MgLa4Ag2Zn (R-3m) by DFT (r2SCAN) -> V/N 28 Å3/atom
monoclinic Ag2ZnSnSTe3 (Cm) by DFT (r2SCAN) -> V/N 30 Å3/atom
trigonal NbW<sub>3</sub>S<sub>3</sub>Se<sub>5</sub> (#156) by GFN1-xTB (tight binding) -> V/N 18 Å3/atom
rhombohedral ordered In<sub>0.8</sub>Ga<sub>0.2</sub>Sb (#166) by hybrid DFT (HSE06) -> V/N 27 Å3/atom